formula; space group; case; measured; functional; E_f [eV/atom]
barium sodium niobate; P4bm, #100; -; -; HSE; -2.9
MgNiPt₂; I4/mmm, #139; -; -; r²SCAN; -0.5
Zr₅Ta₄C₅N₄; P3̄m1, #164; without spin polarization; -; r²SCAN; -1.2
RbHf₂N₃; P3̄m1, #164; -; -; GGA-PBEsol; -1.4
As₂Te₂Se; R3̄m, #166; -; -; r²SCAN+rVV10; -0.1
Pd7SbAs2; I4/mmm; -; -; r²SCAN; -0.4
SrCu₂O₄; Fmmm, #69; -; -; HSE; -1.2
SmAu₂Si₂; I4/mmm, #139; -; -; r²SCAN; -0.6
YbCo7F16; C2; -; -; r²SCAN+U; -2.5
BaSr3Ti4O12; Im-3m; -; -; HSE; -3.3
As6S5; P1; no spin; -; r²SCAN+rVV10; -0.1
CALYO; Aem2, #39; -; -; r²SCAN; -3.5
Sc5As3Se2; P-3m1; -; -; r²SCAN; -1.7
Na₇Mg₈CdOF₂₃; Pm, #6; -; -; r²SCAN+rVV10; -3.5
magnesium chromate; P3₁21, #152; -; MgCrO4 (phase not stated): formation enthalpy = -318.3 kcal/mol; r²SCAN; -2.2
Ba₄Zn₅As₄O₃; C222₁, #20; -; -; r²SCAN+rVV10; -1.4